[Ru(C2H5O7P2)(H2O)4] (solvent: water), octahedral, doublet, ligand bound by 2 phosphoryl O, protonated at alcohol O and phosphoryl O; ligand, in any protonation state: 1-hydroxyethane-1,1-diphosphonate by B3LYP-D4/C-PCM with 12 explicit outer waters => mean ruthenium–phosphoryl oxygen bond length 2.026 angstrom, mean Ru–O(aqua) distance 2.075 angstrom, number of solute–outer water hydrogen bonds with the solute as donor 7, H-bond count with outer waters (solute as acceptor) 6
[Ru(C2H6O7P2)(H2O)4]⁺ in aqueous solution, octahedral, doublet, ligand bound by 2 phosphoryl O, protonated at alcohol O and phosphoryl O ×2; ligand, in any protonation state: 1-hydroxyethane-1,1-diphosphonate by B3LYP-D4/C-PCM with 12 explicit outer waters => mean ruthenium–phosphoryl oxygen bond length 2.034 angstrom, mean Ru–O(aqua) distance 2.074 angstrom, number of solute–outer water hydrogen bonds with the solute as donor 8, H-bond count with outer waters (solute as acceptor) 5
dication [Ru(C2H7O7P2)(H2O)5]²⁺ in water, octahedral, doublet, ligand bound by 1 phosphoryl O, protonated at alcohol O and phosphoryl O ×3; ligand, in any protonation state: 1-hydroxyethane-1,1-diphosphonate by B3LYP-D4/C-PCM with 12 explicit outer waters => mean ruthenium–phosphoryl oxygen bond length 2.020 angstrom, mean Ru–O(aqua) distance 2.064 angstrom, number of solute–outer water hydrogen bonds with the solute as donor 11, H-bond count with outer waters (solute as acceptor) 3